Task: estimate the DFT-PBEsol result for TiRuPtSi2 in I-4m2, No. 119.
Answer: lowest optical phonon at the zone centre (negative if imaginary) 85.46 cm⁻¹

Task: estimate the PET-OMat-S (machine-learned potential) result for omega-phase Ti (at 8 GPa).
Answer: lowest optical phonon at the zone centre (negative if imaginary) 125.2 cm⁻¹

Task: estimate the EAM (force field) result for TaTiMo in P3m1, No. 156.
Answer: lowest optical phonon at the zone centre (negative if imaginary) 104.6 cm⁻¹

Q: What does DFT-r2SCAN give for RuCuNb2 in P4/mmm, No. 123?
A: The lowest optical phonon at the zone centre (negative if imaginary) is 92.44 cm⁻¹.